Simulation summary

compound, symmetry, case, theory, remark, result, measured
tetragonal La6Pb3O2, #139, -, DFT-r2SCAN, -, volume 29.7 Å³/atom, -
rhombohedral Rh4SiP, #166, -, DFT-PBEsol, -, lowest optical phonon at the zone centre (negative if imaginary) 144.5 cm⁻¹; resistivity from phonons at 300 K (in the basal plane) 6.451 μΩ cm; resistivity from phonons at 300 K (along c) 5.904 μΩ cm; electron-phonon coupling constant λ 0.302; electrons' mean free path at 300 K 13.09 nm, -
rhombohedral TiTe2, #166, -, DFT (LDA), -, lowest optical phonon at the zone centre (negative if imaginary) 98.34 cm⁻¹, -
triclinic ordered AuHgScTe0.5S2.5, #1, -, DFT-PBEsol, doubtful: two programs disagree under PBEsol, hole mass (harmonic mean over directions) 1.207 m_e, -
tetragonal LaCu2BiO2Te2, #99, -, DFT-PBEsol, without LO-TO splitting, top optical phonon 398 cm-1, -
tetragonal KGaSiS4, #82, -, DFT-r2SCAN, -, energy of formation -1.03 eV/atom, -
trigonal ordered Mg0.5Cd0.5S0.25Se0.75, #156, -, DFT-r2SCAN, -, lowest optical phonon at the zone centre (negative if imaginary) 31.51 cm⁻¹; mean electronic relative permittivity 5.000; long-wavelength refractive index (mean over directions) 2.236, -
rhombohedral Mg2GaBiO6, #146, -, DFT-r2SCAN, -, lowest optical phonon at the zone centre (negative if imaginary) 180.1 cm⁻¹; mean electronic relative permittivity 4.597; long-wavelength refractive index (mean over directions) 2.144, -
Cs4AuCuAs2, C2/m, -, DFT-PBEsol, -, volume 33.9 Å³/atom, -
stannite-type Ag2ZnGeSe4, -, -, DFT-HSE06, -, theoretical smallest direct gap 0.821 eV, -
rhombohedral KNa2Ag3SbP, #160, -, DFT-PBEsol, without LO-TO splitting, top optical phonon 318 cm-1, -
IrIn6, P4/mmm, -3% biaxial strain in the (110) plane, DFT-HSE06, -, theoretical band gap 0.00 eV, -
orthorhombic ordered Sn0.5Si1.5GeC, #25, -, DFT-r2SCAN, without LO-TO splitting, top optical phonon 789 cm-1, -
C15 NbCo2, Fd-3m, +3% biaxial strain in the (001) plane, DFT-HSE06, -, theoretical band gap 0.00 eV, "unstrained NbCo2 (MgCu2 type, Fd-3m): band gap 0 eV (a metal, no gap)"
PtAg3, P4/mmm, -, WC, -, theoretical band gap 0.00 eV, -
monoclinic AlSBr, #12, -, r²SCAN+D3(BJ), without LO-TO splitting, top optical phonon 508 cm-1, -